crystal & system & functional & remark & result \\
\hline
a-InGaZnO₄ (low density, 4.75 g/cc) & O atom (bonded to 3 In and 1 Ga; to 2 In and 1 Ga without the defect; 2.70 Å from the defect) at interstitial H (charge -1; as H on metal; nearest metals Zn at 1.7 Å, In at 1.9 Å, In at 3.4 Å, Zn at 3.5 Å and Ga at 3.5 Å) & LAK on r2SCAN geometries & such values missed their lab check; a learned potential made the glass; usually not the lowest form at this charge; includes a lasting rearrangement of the glass & C_Q (e²qQ/h) of ¹⁷O -4.20 MHz \\
HCl on the α-cristobalite SiO₂(101) facet with 4.9 Si–CH₃ moieties per nm² & coverage 0.61 per nm², intact & CCSD(T)-corrected RPA+rSE//r2SCAN+rVV10 & not checked against measurements & energy of adsorption, negative when adsorption is favorable -0.28 eV \\
bare (1̄11)-oriented monoclinic HfO₂ surface & ordered monolayer of the alcohol C18H38O (R-OH → RO* + H*, R = octadecyl, H* on a surface anion), 4.58 molecules per nm², 2 per cell & rev-vdW-DF2 & this kind of calculation missed its lab check; such changes were mostly too negative; protons moved, so the layer isn't quite the equation's product & work function change upon coating (vacuum level shift, no band bending) -1.83 eV \\